{"compound": "trigonal ordered MoSe0.5S1.5", "space_group": "P3m1, #156", "system": "antisite selenium on the sulfur sublattice, 1b position, (x, y, z) = (1/3, 2/3, 0.12), growth chemical potentials giving the defect its lowest E_form", "method": "r2SCAN+rVV10 with HSE06 band edges", "defect formation energy ΔH_D,q (q = 0, E_F = E_V) [eV]": -0.04, "defect formation energy ΔH_D,q (q = -1, E_F = E_V) [eV]": 1.54}